Computed values

Cu5Be2I9 (space group P1, No. 1) was studied in r2SCAN+rVV10, where its magnetic moment equals 0.00 μ_B/atom.
LaSbOSe2 (space group Pmn21, No. 31) was studied in DFT (r2SCAN), where its magnetic moment equals 0.00 μ_B/atom.
DyRhGe2 (space group Immm, No. 71) was studied in DFT (r2SCAN) (remark: 4f moments left out), where its magnetic moment equals 0.00 μ_B/atom.
RbLi2P (space group Pmmn, No. 59) was studied in LAK, where its magnetic moment equals 0.00 μ_B/atom.
pyrite-type OsS2 (space group Pa-3) was studied in DFT (r2SCAN), where its magnetic moment equals 0.00 μ_B/atom.
Within DFT (r2SCAN), Cs2CuAuO2 (space group Imm2) is found to have a magnetic moment of 0.00 μ_B/atom.
Within DFT (r2SCAN), Cs2KOsO6 (space group P4mm) is found to have a magnetic moment of 0.10 μ_B/atom.
Within DFT (PBE), La2Ir3Si2 (space group Cmcm) is found to have a magnetic moment of 0.00 μ_B/atom.
gugiaite (Ca2BeSi2O7) was studied in DFT (r2SCAN), where its magnetic moment equals 0.00 μ_B/atom.
NiOsO3(OH) (space group Cc) was studied in r2SCAN+U, where its magnetic moment equals 0.00 μ_B/atom.
Within r2SCAN+rVV10, Ba5O2S3 (space group I4/mmm, No. 139) is found to have a magnetic moment of 0.00 μ_B/atom.
Within r2SCAN+rVV10, RbFeN (space group P4/nmm, No. 129) is found to have a magnetic moment of 0.00 μ_B/atom.
Sb7AsO12 (space group R3m, No. 160) was studied in DFT (r2SCAN), where its magnetic moment equals 0.00 μ_B/atom.
Within r2SCAN+rVV10, Ba3As2O (space group P4mm, No. 99) is found to have a magnetic moment of 0.00 μ_B/atom.
Within DFT (PBE), La2Fe2I (space group P63/mmc, No. 194) is found to have a magnetic moment of 0.41 μ_B/atom.
BaNi2(AsO4)2 (space group R-3, No. 148) was studied in DFT (PBE), where its magnetic moment equals 0.00 μ_B/atom.
Within r2SCAN+U, RbFe2F6 (space group Pnma, No. 62) is found to have a magnetic moment of 0.00 μ_B/atom.
TlAg3O3 (space group Pbcm, No. 57) was studied in DFT (r2SCAN), where its magnetic moment equals 0.00 μ_B/atom.
CaPtAu2Si (space group P4/nmm, No. 129) was studied in DFT (r2SCAN), where its magnetic moment equals 0.00 μ_B/atom.
Fe2As (space group P4/nmm, No. 129) was studied in r2SCAN+rVV10, where its magnetic moment equals 0.00 μ_B/atom.
Ta2NbS6 (space group P63/mcm, No. 193) was studied in r2SCAN+rVV10, where its magnetic moment equals 0.00 μ_B/atom.
Within r2SCAN+rVV10, Fe2CoIr (space group P4/mmm, No. 123) is found to have a magnetic moment of 1.26 μ_B/atom.
KOsO3 (space group R-3, No. 148) was studied in DFT (r2SCAN), where its magnetic moment equals 0.00 μ_B/atom.
LaAu (space group Pnma, No. 62) was studied in DFT (PBE), where its magnetic moment equals 0.00 μ_B/atom.